Calculated properties

Nb3TaGdC5 (R3m) / r2SCAN / formation energy -0.59 eV/atom